VSe (P63/mmc): theory against experiment

### Curie-Weiss temperature
| source | value | notes |
|---|---|---|
| experiment | -2570 K | α |
| DFT (r2SCAN) | -544 K | calculated |
| r2SCAN linear response | -544 K | calculated |